Computed values

| Compound | System | Functional | Remark | Isotropic C-13 hyperfine coupling of the atom with the most spin (charge state -1) [MHz] |
|---|---|---|---|---|
| Hf substituting for Si close to the interface of SiO2 with the polar 4H-SiC surfaces | 2.5 Å into the amorphous SiO2 from interface 2, the C face, (000-1), of 4H-SiC against SiO2, at a site bonded to 1 C + 3 O | hybrid DFT (HSE06) | one site in one model; its rebonding leaves an atom further out short of a bond; this method missed its lab check | 104.1 |